θ-alumina in No. 12, O vacancy defect, 3-coordinate O site, mean O–Al bond length 1.79 Å, spin-only moments 1 μB (charge +1) and 0 μB (charge 0), charge +1 in a higher-lying local minimum
functional: HSE
remark: one charge is never the lowest (negative U)
(1+/0) defect level above the top of the valence band: 2.69 eV
(1+/0) defect level below the bottom of the conduction band: 3.88 eV